Calculated properties

* TiN (#225), (100) cleavage through a layer of substitutional Zr on Ti sites, 2.79 Zr/nm² (1 per 4 in-plane primitive cells), charge-neutral cell, cleavage between planes 2.12 Å apart, Ti and N outermost on both faces, Zr on the relaxed post-cleavage surface: DFT-r2SCAN vacuum work function (of the face with Zr) 2.45 eV